{"compound": "rhombohedral V2TiC2", "space_group": "R-3m", "system": "(11-20) facet, 7.3 Å film", "method": "HSE06", "theoretical band gap [eV]": 0.00}
{"compound": "1T-titanium(IV) telluride", "space_group": "P-3m1", "system": "substitutional Ge on the Te site, 1 in 18", "method": "r²SCAN", "density of states within about 0.4 eV of the Fermi level [states/eV per atom]": 0.436}